[r2SCAN meta-GGA] hexagonal ruthenium (Ru) (P63/mmc), (0001) cleavage through a layer of substitutional Al on Ru sites, 3.95 Al atoms/nm² (1 per 4 primitive surface cells), charge-neutral supercell, cleaved between atomic layers 2.13 Å apart (remark: this method missed its lab check): change in the relaxed work of separation per Al atom (its segregation energy from the crystal to the new surface, negative if it embrittles) = -0.86 eV, relative change in the relaxed work of separation (from the pure crystal's) = -9.5 %
[r2SCAN+rVV10 on r2SCAN geometries] cubic silicon (Si) (Fd-3m), (111) cleavage through a layer of substitutional Al on Si sites, 1.95 Al atoms/nm² (1 per 4 primitive surface cells), charge-neutral supercell, cleaved between atomic layers 2.36 Å apart (remark: not checked against measurements; may depend on the slab's thickness; less certain, as the guest may lift the face's reconstruction): change in the relaxed work of separation per Al atom (its segregation energy from the crystal to the new surface, negative if it embrittles) = -0.90 eV, relative change in the relaxed work of separation (from the pure crystal's) = -8.5 %, relaxed work of separation (both faces together) = 3.02 J/m²